DFT results

SevenNet-l3i5+D3(BJ) (machine-learned potential) run on Pb2BrI3 in P3m1, neutral Br vacancy, 24-atom cell, from the pure elements finished: defect formation energy = 2.34 eV
AM05 run on monoclinic SiGe₄C in Cm finished: energy of formation = 0.39 eV/atom